free-standing α-Al<sub>2</sub>O<sub>3</sub>(0001) thin film (corundum, R-3c, 7 cation layers), indexed with a 4.8 × 4.8 × 13.0 Å unit cell, 2×2 lateral cell, unpassivated faces, 2 Mg at Al sites plus 1 vacant O site per 78 Å² cell, dopants in the next-to-outermost cation layer by r2SCAN+rVV10 (remark: not checked against measurements) → average bond-vector distortion on doping, cation layer 1 counted from the dopant side 0.22 Å, average bond-vector distortion on doping, cation layer 2 counted from the dopant side 0.22 Å, average bond-vector distortion on doping, cation layer 3 counted from the dopant side 0.13 Å, average bond-vector distortion on doping, cation layer 4 counted from the dopant side 0.03 Å, average bond-vector distortion on doping, cation layer 5 counted from the dopant side 0.01 Å, average bond-vector distortion on doping, cation layer 6 counted from the dopant side 0.00 Å
pristine Al(111), ordered monolayer of the thiol C4H10S (R-SH → RS* + ½ H2, R = butyl), coverage 3.63 molecules nm⁻², 1 per surface cell by optB88-vdW on rev-vdW-DF2 geometries (remark: this kind of calculation missed its lab check; such changes were mostly too negative; noisy by about 0.05 eV; a thicker slab binds a little more weakly) → overlayer-induced change in work function ΔW -0.80 eV